compound & space group & system & functional & remark & result \\
\hline
gas-phase reaction Ir(Me-amd)(cod) → Ir(cod) + Me-amd & - & Me-amd: N,N'-dimethylacetamidinato, cod: 1,5-cyclooctadiene & a collision-limit estimate on ωB97M(2)//PBE0-D3(BJ) & not checked against measurements & maximum possible log10 k∞ at 200 °C, k∞ in s⁻¹ -33.3; maximum possible log10 k∞ at 300 °C, k∞ in s⁻¹ -23.8; maximum possible log10 k∞ at 400 °C, k∞ in s⁻¹ -17.2 \\
single Ti adatom on 1.5% biaxially tensile-strained Cu(111) & - & - & r2SCAN+rVV10 & - & shortest distance to an Cu atom at the transition state of the lowest-barrier hop 2.42 Å; saddle-point height over the outermost atom of the clean surface, lowest-energy hopping path 1.91 Å; net atomic charge from Bader analysis at the saddle of the easiest hop 0.96 e; abs(m$_s$) of the adatom from Hirshfeld partitioning, saddle point of the lowest-barrier hop 1.90 μ_B \\
gas-phase reaction Ni(CO)3(PH3) → Ni(CO)3 + PH3 & - & - & a collision-limit estimate on r2SCAN-D4//PBE0-D3(BJ) & not checked against measurements & maximum possible log10 k∞ at 200 °C, k∞ in s⁻¹ 5.3; maximum possible log10 k∞ at 300 °C, k∞ in s⁻¹ 7.4; maximum possible log10 k∞ at 400 °C, k∞ in s⁻¹ 8.9 \\
amorphous SiCN:H with a hydrogen content of 21 at.% (simulation cell Si$_{46}$N$_{32}$C$_{26}$H$_{28}$) & - & one He atom, most favorable site in one cell, center to nearest glass atom 2.37 Å before insertion, shortest contact after insertion 2.39 Å for He–H & rev-vdW-DF2 on r2SCAN+rVV10 geometries & not checked against measurements; the glass is a bond-switching model & solution energy E$_{sol}$ (gas-phase reference, negative = bound) -0.01 eV \\
AlEt3 adsorbed on β-Si3N4(0001) with 6.0 F and 6.0 NH per nm² & - & molecular adsorbate, areal density 0.67 nm⁻² & r2SCAN+rVV10 & not checked against measurements; counts from the monomer, though the vapour can be largely dimers; at best metastable, as a reacted form is lower in r2SCAN+rVV10 & ΔE$_{ads}$ (negative means binding) -0.90 eV \\
glassy HfO$_2$ & - & reaction Hf-O + NH3 → Hf-NH2 + H-O of one molecule with one Hf-O bond, one scissile bond of 3.55 Å picked for a low-energy TS, attacked Hf centre bearing 6 O, departing O bearing 3 Hf at 85°, 95° and 126° to the scissile bond & PBE0-D3(BJ) on r2SCAN+rVV10 geometries & barely checked against measurements; a learned potential made the glass; other bonds change too; probably about 0.2 eV too low, to judge by coupled cluster on molecules; the search is unsure in glasses with a metal; the attacked bond doesn't fully break & barrier height from the molecule's lowest-energy configuration adjacent to the bond 0.37 eV \\
substitutional In on the Ru site in amorphous Ru$_{50}$Ta$_{50}$ & - & averaged over sites & PBEsol on r2SCAN geometries & not checked against measurements; a learned potential made the glass; only 1 site gave a value; sites were chosen for an easy hop of the host's atom & vacancy binding energy, E$_b$, with a neighbouring Ru vacancy (positive if attractive) 0.30 eV; E$_m$ into a neighbouring V_Ru 0.56 eV \\
the gas-phase dissociation SiH4 → SiH3 + H & - & - & B2GP-PLYP-D3(BJ)//ωB97X-D3(BJ) & not checked against measurements & bond dissociation energy at 0 K 3.82 eV \\
the gas-phase dissociation InFI2 → InI2 + F & - & - & PBE0-D3(BJ)//ωB97X-D3(BJ) & not checked against measurements & bond dissociation energy at 0 K 4.27 eV \\
CH3 adsorbed on bare CoSi2(111), ending in a Si-Co-Si trilayer & - & coverage 0.91 per nm², intact & r2SCAN+rVV10 & - & adsorbate net charge from Bader analysis -0.63 e; adsorption-induced work function change -0.27 eV; adsorbate spin magnetic moment from Hirshfeld partitioning (absolute value) 0.00 μ_B \\
a free-standing (0001) film of 10 cation layers cut from wurtzite (P63mc) AlN & - & 2×2 cell, with 1 × (N³⁻ added on the positive face and N³⁻ taken off on the negative face) per 33 Å² cell & r2SCAN+rVV10 & not checked against measurements & interlayer spacing between cation layers 1 and 2 (numbered from the positively polarized surface) 2.478 Å; interlayer spacing between cation layers 2 and 3 (numbered from the positively polarized surface) 2.483 Å; interlayer spacing between cation layers 3 and 4 (numbered from the positively polarized surface) 2.482 Å; interlayer spacing between cation layers 4 and 5 (numbered from the positively polarized surface) 2.482 Å; interlayer spacing between cation layers 5 and 6 (numbered from the positively polarized surface) 2.483 Å; interlayer spacing between cation layers 6 and 7 (numbered from the positively polarized surface) 2.482 Å \\
H-terminated Si(001)-(2×1) apart from the reaction site, with one subsurface As atom directly below the reaction site & - & reaction Ge2H6(g) → GeH3* + GeH3* (dissociative adsorption) at the two atoms of one dimer (bare Si and bare Si), 2.36 nm² slab cell & rev-vdW-DF2//r2SCAN+rVV10 & not checked against measurements & precursor-state adsorption energy before reaction (negative = bound) -0.42 eV; reaction energy ΔE, separated reactants → product -1.68 eV \\
clean NiAl(110) surface & - & C atom (bonded to H, 2 C and Mg; one of 5 alike) of intact adsorbed MgCp2, adsorption density 1.08 nm⁻² & PBEsol ΔSCF on r2SCAN+rVV10 geometries & its lab check passed, but had no case like this; partly dissociated, with a bond stretched by over 18% & carbon 1s electron binding energy below the Fermi level after calibration against a single experimental peak 284.28 eV \\
electron-induced heterolytic cleavage NHBr → NBr⁺ + H⁻ in the gas phase & - & - & B2GP-PLYP-D3(BJ)//ωB97X-D3(BJ) & not checked against measurements; spin-contaminated & 0 K thermochemical limit for the reaction 13.44 eV \\
IrAl & Pm-3m & interstitial N, another low site, N next to 4 Al and 2 Ir, 1.50 Å from the nearest ideal Ir site & PBEsol on rescaled r2SCAN geometries & not checked against measurements; the real crystal is probably full of vacancies, unlike this ideal one & energy above the r2SCAN ground-state configuration (N coordinated by 4 Al and 2 Ir, ZPE not included) 0.01 eV \\
H interstitial in 1:3:2 (In:Ga:Zn) amorphous In-Ga-Zn oxide & - & model 1 (168 atoms/cell) & DD-PBE0 + transition-state theory with r2SCAN prefactors & a learned potential made the glass; the activation energy is too high, to judge by measurements & log10 of the defect diffusivity in cm²/s, charge +1, 100 °C -19.8; log10 of the defect diffusivity in cm²/s, charge +1, 200 °C -15.9; log10 of the defect diffusivity in cm²/s, charge +1, 300 °C -13.3; log10 of the defect diffusivity in cm²/s, charge +1, 400 °C -11.5 \\
amorphous In-Ga-Zn oxide (In:Ga:Zn = 1:3:6) & - & O atom (bonded to 2 Ga and 2 Zn at 1.90 to 2.12 Å), defect-free, quenched sample 4 & r2SCAN & such values missed their lab check; a learned potential made the glass; the sign means little, as η is near 1 & ¹⁷O quadrupole coupling constant (C_Q) 2.21 MHz; EFG asymmetry parameter η 0.93 \\
short-circuited metal-ferroelectric-metal capacitor with (001)-oriented Pca21 HfO$_2$ and RhAl(110) electrodes & - & single-domain slab with 8 cation planes, RhAl in the CsCl structure strained to fit it, atomically abrupt interfaces, polarization measured from the cubic fluorite structure & RPBE on r2SCAN+rVV10 geometries & the same calculation in HSE06 missed its lab check & electron Schottky barrier height with polarization pointing away from the interface 1.90 eV; φ$_{Bn}$ at the interface where P points from the film into the electrode 2.26 eV; depth of the valence-band maximum below the electrode Fermi level (P away from the interface) 2.70 eV; E$_F$ − E$_V$ at the interface that the polarisation points towards 2.34 eV \\
amorphous In-Ga-Zn oxide (In:Ga:Zn = 1:2:1) & - & In atom (bonded to 6 O; 2.63 Å from the defect) at interstitial H (charge -1; as a hydroxyl; nearest metals Ga at 2.3 Å, In at 2.4 Å, Ga at 2.6 Å, Zn at 2.6 Å and In at 2.6 Å) & HSE06 on r2SCAN geometries & such values missed their lab check, which had only other elements; a learned potential made the glass; metals trap two of the electrons, and in HSE06 such forms are almost never as stable as charge +1; includes a lasting rearrangement of the glass & QCC C_Q for In-115 126 MHz \\
intermetallic Al$_3$V & I4/mmm, #139 & Al self-interstitial ($\mathrm{Al_{i}}$), (Al-Al)_Al dumbbell interstitial, ~⟨001⟩ orientation, D0₂₂ lattice & PBEsol + dilute-defect thermodynamics with r2SCAN vibrations & not checked against measurements & log10 of the equilibrium defect concentration per lattice site at 400 °C in the stoichiometric crystal -34.4; log10 of the equilibrium defect site fraction (per lattice site) at 400 °C, 0.2 at.% Al excess -32.3; log10 of the equilibrium defect site fraction (per lattice site) at 400 °C, 0.2 at.% V excess -36.0 \\
adsorbate-free Ir(111) & - & O atom (bonded to C; O-C 1.14 Å; one of 3 alike) of intact adsorbed Mo(CO)6, adsorption density 0.98 nm⁻² & PBEsol ΔSCF on r2SCAN+rVV10 geometries & its lab check passed, but had no case like this; at best metastable, as a reacted form is lower; a charge-transfer final state, so the main line may lie higher & oxygen 1s electron binding energy below the Fermi level after calibration against a single experimental peak 532.21 eV \\
InGaZnO$_4$:Hf (R3m) at a doping concentration of 7.7×10²⁰ cm⁻³ (6.25% of In replaced) & - & crystal with Ga and Zn in separate layers, periodic array of neutral dopants, at the undoped r2SCAN lattice, site symmetry 3m, no spin-orbit coupling & TASK on r2SCAN geometries & the same calculation in HSE06 missed its lab check; another form is close in energy, and other methods may prefer it & absorption-edge blueshift of the pristine host in the rigid-band approximation (RBA) at equivalent electron doping 0.922 eV; optical effective mass of the undoped host in the rigid-band approximation at the same electron concentration 0.402 m0; unscreened plasma energy E$_p$ for an equal density of conduction electrons in the frozen band structure of the undoped crystal 1.62 eV \\
Ru & P6$_3$/mmc, #194 & 15-atom triangular ruthenium adislands on the (0001) face, no reconstruction, monatomic height, on regular lattice sites, (6×6) surface cell, bounded by A-type (square microfacet) and B-type (triangular microfacet) steps, respectively & PBEsol & not checked against measurements; includes the corners and the periodic images & energy difference between A-step and B-step islands (E$_A$ − E_B) 1654 meV; energy of the A-step island relative to the B-step island, per interatomic spacing along the perimeter 100.6 meV \\
am-SiO$_2$ with a surface concentration of 4.1 Si-CH$_3$ moieties per nm² & - & Al atom (bonded to 2 C and Cl, and to O of the surface) of intact adsorbed AlMe2Cl, adsorption density 0.69 nm⁻² & r2SCAN+rVV10 & one small patch, and a learned potential made the glass & smallest bonded Al–C distance 1.95 Å; distance from Al to its farthest bonded C neighbor 1.96 Å; r(Al-Cl) 2.17 Å; Al–O bond length to the surface 2.05 Å; perpendicular height above the outermost heavy atom of the adsorbate-free substrate 0.5 Å \\